First-principles data

α-cristobalite SiO2(101) with 4.9 Q³ silanols/nm², N atom (in a molecule with no bond to the surface; bonded to H, C and N; donating an H bond to O) of intact adsorbed 1,2,4-triazole, at a coverage of 0.61/nm² by PBEsol ΔSCF on r²SCAN+rVV10 geometries (remark: not checked against measurements) -> core-level N 1s binding-energy shift (relative to N bonded to H, C and N in gaseous triazole) -0.11 eV